Q: What does r2SCAN meta-GGA give for zircon-type titanium orthosilicate?
A: The LTC in the direction of easiest heat flow at 300 K from the phonon Boltzmann equation at the r2SCAN level is 9.44 W m⁻¹ K⁻¹.

Task: estimate the r2SCAN meta-GGA result for Al<sub>5</sub>O<sub>6</sub>(BO<sub>3</sub>) in Cmc2<sub>1</sub>, #36.
Answer: LTC in the direction of easiest heat flow at 300 K from the phonon Boltzmann equation at the r2SCAN level 11.32 W m⁻¹ K⁻¹

Q: What does r2SCAN meta-GGA give for CaAs<sub>2</sub>O<sub>6</sub> in P6<sub>3</sub>/mcm, #193?
A: The LTC in the direction of easiest heat flow at 300 K from the phonon Boltzmann equation at the r2SCAN level is 23.85 W m⁻¹ K⁻¹.

Q: What does r2SCAN meta-GGA give for Os2Ge3 in Pbcn?
A: The LTC in the direction of easiest heat flow at 300 K from the phonon Boltzmann equation at the r2SCAN level is 4.66 W m⁻¹ K⁻¹.

Task: estimate the r2SCAN meta-GGA result for scandium molybdenum oxide (Sc<sub>3</sub>MoO<sub>6</sub>) in Ia-3, #206 (temperature: 300) (remark: without scattering by spins).
Answer: LTC in the direction of easiest heat flow at 300 K from the phonon Boltzmann equation at the r2SCAN level 13.01 W m⁻¹ K⁻¹, isotropic average of the lattice thermal conductivity tensor at 300 K without isotopic disorder (phonon Boltzmann equation, r2SCAN meta-GGA) 14.45 W m⁻¹ K⁻¹, r2SCAN phonon thermal conductivity in the a direction at 300 K from Boltzmann transport theory 13.01 W m⁻¹ K⁻¹, b-axis κ<sub>l</sub> at T = 300 K obtained by solving the BTE with the r²SCAN functional 13.01 W m⁻¹ K⁻¹ and lattice thermal conductivity along [001] at 300 K obtained by solving the BTE with r2SCAN force constants 13.01 W m⁻¹ K⁻¹

Task: estimate the r2SCAN meta-GGA result for FeSi-type ruthenium monosilicide in P2<sub>1</sub>3, #198.
Answer: LTC in the direction of easiest heat flow at 300 K from the phonon Boltzmann equation at the r2SCAN level 16.03 W m⁻¹ K⁻¹ and proportion of κ<sub>lat</sub> remaining with grain-boundary scattering in 50 nm grains at 300 K (r²SCAN meta-GGA) 46 %

Q: What does r2SCAN meta-GGA give for Li2Cd5O5 in Amm2 (temperature: 300) (remark: without scattering by electrons; metallic, and in good metals electrons carry most of the heat; the lattice part leaves out scattering by electrons, so may be too high)?
A: The LTC in the direction of easiest heat flow at 300 K from the phonon Boltzmann equation at the r2SCAN level is 4.29 W m⁻¹ K⁻¹, the isotropic average of the lattice thermal conductivity tensor at 300 K without isotopic disorder (phonon Boltzmann equation, r2SCAN meta-GGA) is 3.32 W m⁻¹ K⁻¹, the r2SCAN phonon thermal conductivity in the a direction at 300 K from Boltzmann transport theory is 4.29 W m⁻¹ K⁻¹, the b-axis κ<sub>l</sub> at T = 300 K obtained by solving the BTE with the r²SCAN functional is 4.03 W m⁻¹ K⁻¹ and the lattice thermal conductivity along [001] at 300 K obtained by solving the BTE with r2SCAN force constants is 1.55 W m⁻¹ K⁻¹.

Q: What does r2SCAN meta-GGA give for rock-salt MgS in Fm-3m?
A: The LTC in the direction of easiest heat flow at 300 K from the phonon Boltzmann equation at the r2SCAN level is 17.00 W m⁻¹ K⁻¹.

Task: estimate the r2SCAN meta-GGA result for Zn2As2O7 in C2/c.
Answer: LTC in the direction of easiest heat flow at 300 K from the phonon Boltzmann equation at the r2SCAN level 3.05 W m⁻¹ K⁻¹

Q: What does r2SCAN+rVV10 give for beta-gallium(III) selenide?
A: The LTC in the direction of easiest heat flow at 300 K from the phonon Boltzmann equation at the r2SCAN level is 6.36 W m⁻¹ K⁻¹.

Task: estimate the r2SCAN meta-GGA result for chalcopyrite zinc silicon phosphide.
Answer: LTC in the direction of easiest heat flow at 300 K from the phonon Boltzmann equation at the r2SCAN level 28.00 W m⁻¹ K⁻¹

Task: estimate the r2SCAN+rVV10 result for Al<sub>2</sub>SbAs in I-42d, #122.
Answer: LTC in the direction of easiest heat flow at 300 K from the phonon Boltzmann equation at the r2SCAN level 42.50 W m⁻¹ K⁻¹

Task: estimate the r2SCAN meta-GGA result for X2-yttrium orthosilicate in C2/c, #15.
Answer: LTC in the direction of easiest heat flow at 300 K from the phonon Boltzmann equation at the r2SCAN level 3.96 W m⁻¹ K⁻¹

Q: What does r2SCAN meta-GGA give for Nd3NSe3 in Pnma?
A: The LTC in the direction of easiest heat flow at 300 K from the phonon Boltzmann equation at the r2SCAN level is 3.02 W m⁻¹ K⁻¹.

Q: What does r2SCAN meta-GGA give for magnesium zinc nitride (Mg<sub>8</sub>ZnN<sub>6</sub>) in P6<sub>3</sub>/mcm, #193?
A: The LTC in the direction of easiest heat flow at 300 K from the phonon Boltzmann equation at the r2SCAN level is 8.43 W m⁻¹ K⁻¹.

Q: What does r2SCAN meta-GGA give for triclinic CaSi<sub>2</sub>O<sub>5</sub>?
A: The LTC in the direction of easiest heat flow at 300 K from the phonon Boltzmann equation at the r2SCAN level is 8.80 W m⁻¹ K⁻¹.